Computed values

Within r2SCAN meta-GGA, LaRu2GeN (space group Cmcm, No. 63) is found to have a CIELAB lightness L* of 77, a redness (a*) of 1, a b* value of -2 and a C* (CIELAB color) of 2.

WP (tungsten phosphide) (space group P-6m2, No. 187) was studied in r2SCAN meta-GGA, where its CIELAB lightness L* equals 72, its redness (a*) equals 3, its b* value equals 3 and its C* (CIELAB color) equals 4.

Within r2SCAN meta-GGA, Sr2AuZn3Sn4 (space group P-4m2) is found to have a CIELAB lightness L* of 80, a redness (a*) of -2, a b* value of 0.00 and a C* (CIELAB color) of 2.

Pd6Ag5As (palladium silver arsenide) (space group Immm, No. 71) was studied in r2SCAN meta-GGA, where its CIELAB lightness L* equals 81, its redness (a*) equals 1, its b* value equals 7 and its C* (CIELAB color) equals 7.

Ba2SbO2Se2 (space group I4/mmm, No. 139) was studied in r2SCAN meta-GGA, where its CIELAB lightness L* equals 53, its redness (a*) equals 5, its b* value equals -6 and its C* (CIELAB color) equals 8.

Within r2SCAN meta-GGA, FeB-type ZrSi is found to have a CIELAB lightness L* of 75, a redness (a*) of 3, a b* value of 4 and a C* (CIELAB color) of 5.

Y6In2O (yttrium indium oxide) (space group Fm-3m, No. 225) was studied in r2SCAN meta-GGA, where its CIELAB lightness L* equals 78, its redness (a*) equals -4, its b* value equals 11 and its C* (CIELAB color) equals 11.

the Zr-Ni-Zn-Al compound ZrNi2ZnAl4 (space group I4/mmm, No. 139) was studied in r2SCAN meta-GGA, where its CIELAB lightness L* equals 73, its redness (a*) equals 1, its b* value equals 0.00 and its C* (CIELAB color) equals 1.